Computed values

Task: estimate the DFT-r2SCAN result for a Ga atom (bonded to 4 O; 3.60 Å from the defect) at an O vacancy with one H 2.3 Å away (charge -1; as H on metal; the missing O was bonded to 1 Ga and 3 Zn; the metals nearest to the vacant site are Ga at 1.5 Å, Zn at 1.7 Å, Zn at 1.7 Å, Zn at 2.6 Å and In at 3.4 Å) in amorphous phase of In-Ga-Zn-O with 1:3:6 cation stoichiometry (remark: not checked against measurements; a learned potential made the glass; metals trap two of the electrons, and in HSE06 such forms are almost never as stable as charge +1; without the cell's charged background, about 0.2 eV higher per unit of positive charge; with the core hole its sign may differ).
Answer: initial-state ΔBE(Ga 1s) vs. the Ga mean in the defect-free film -0.06 eV and defect-induced initial-state shift in the Ga 1s binding energy of the same atom -0.09 eV